{"compound": "orthorhombic cobalt aluminum germanide Co₃Al₂Ge₂", "space_group": "Immm, #71", "system": "-0.5% biaxial strain in the (100) plane", "method": "DFT (r2SCAN)", "lowest Γ-point phonon frequency excluding acoustic modes (imaginary reported as negative) [cm-1]": 116.7}
{"compound": "orthorhombic Nb₂ZnGa₅ intermetallic", "space_group": "Cmmm, #65", "method": "MS1", "enthalpy of formation [eV atom⁻¹]": -0.36}
{"compound": "tetragonal silver mercury indium selenide AgHg₂InSe₄", "space_group": "I-42m, #121", "method": "DFT (LDA)", "maximum phonon frequency at Γ (simulation cell) [cm-1]": 206.7}
{"compound": "trigonal tin silicide SnSi₃", "space_group": "P3m1, #156", "method": "DFT (r2SCAN)", "average volume per atom [Å3/atom]": 23.5}